Computed values

formula & symmetry & case & theory & remark & result & lab value \\
\hline
LaPtSb & F-43m & - & PET-OMat-S (machine-learned potential) & without LO-TO splitting & highest zone-center phonon frequency 146 cm⁻¹ & - \\
VFe$_{2}$Ni intermetallic & P4/mmm, no. 123 & at 2.5 GPa & LDA+SOC & doubtful & net magnetic moment 0.60 μB per atom & - \\
NiAs-type IrSn & - & - & DFT (PBEsol) & without LO-TO splitting & highest zone-center phonon frequency 177 cm⁻¹ & - \\
Hf$_{2}$Pd$_{3}$Ag intermetallic & P4mm, no. 99 & -0.5% uniaxial strain along [001] & HSE06 hybrid DFT & without LO-TO splitting & highest zone-center phonon frequency 189 cm⁻¹ & - \\
Hf4VS6Se4 & P3m1 & on the lattice of Hf4ZrS6Se4 & HSE06+D3(BJ) & doubtful: the run may have ended in a false, metastable or unconverged electronic or spin state & calculated band gap 0.00 eV & - \\
HgCd$_{3}$ZnTe$_{5}$ (mercury cadmium zinc telluride) & R3m, no. 160 & - & r²SCAN0 & - & calculated band gap 1.94 eV & - \\
rocksalt lead(II) selenide & - & - & DFT-LDA & doubtful: the gap is so narrow that the bands may be crossed or inverted & calculated smallest direct gap 0.039 eV & smallest direct gap 0.29 eV (rocksalt, 300 K, direct) \\
Hf$_{4}$AlPC$_{2}$ & P$\bar{6}$m2, no. 187 & - & HSE06 hybrid DFT & without LO-TO splitting & highest zone-center phonon frequency 563 cm⁻¹ & - \\
Sc$_{2}$Te (scandium telluride) & I4/mmm, no. 139 & - & HSE06 hybrid DFT & without LO-TO splitting & highest zone-center phonon frequency 303 cm⁻¹ & - \\
BaCuSi$_{2}$P$_{3}$ & P2$_{1}$/m, no. 11 & - & MACE-MPA-0 (machine-learned potential) & - & shear modulus (Hill average) 19.00 GPa; Young's modulus (Hill average) 48.96 GPa; Poisson's ratio (Hill average) 0.289; longitudinal speed of sound in a polycrystal 4.111 km/s; transverse speed of sound in a polycrystal 2.241 km/s; elastic Debye temperature 265.8 K & - \\
Hf$_{2}$VIrO$_{8}$ (hafnium vanadium iridium oxide) & Cmm2, no. 35 & - & PET-MAD-S 1.6 (machine-learned potential) & - & shear modulus (Hill average) 98.95 GPa; Young's modulus (Hill average) 258.9 GPa; Poisson's ratio (Hill average) 0.308; longitudinal speed of sound in a polycrystal 6.337 km/s; transverse speed of sound in a polycrystal 3.336 km/s; elastic Debye temperature 494.4 K & - \\
BaCu$_{2}$ intermetallic & P6/mmm, no. 191 & - & DFT-LDA & - & formation energy 0.04 eV per atom & - \\
La$_{2}$ZnSn intermetallic & Pmm2, no. 25 & - & SOGGA & doubtful: it relaxed to a cell whose proportions differ from the given one's by over 8% & volume 26.1 Å³ per atom & - \\
rocksalt titanium mononitride & Fm$\bar{3}$m, no. 225 & - & PET-OMAD-S (machine-learned potential) & - & bulk modulus 283 GPa & bulk modulus 292 GPa \\
Mg3BN3 & P4/mmm & - & MACE-MPA-0 (machine-learned potential) & - & shear modulus (Hill average) 50.18 GPa; Young's modulus (Hill average) 127.3 GPa; elastic constant C11 225.4 GPa; elastic constant C12 -4.18 GPa; elastic constant C13 47.07 GPa; elastic constant C33 195.4 GPa & - \\
Pd$_{2}$AgSn$_{2}$ intermetallic & P3m1, no. 156 & - & DFT (PBEsol) & - & bulk modulus 118 GPa & - \\